We ran r2SCAN+rVV10 on Zr2TiP2Br2 (R-3m) and found that its volume is 21 A^3/atom.
When PbTaO4 (C2/c) is calculated with r2SCAN+rVV10, the volume is 13 A^3/atom.